At the PBEsol level, Ba1 Ge1 P2 Se8 (C2/m) shows an average DOS within approximately ±0.4 eV of the Fermi level of 0.316 states/eV per atom.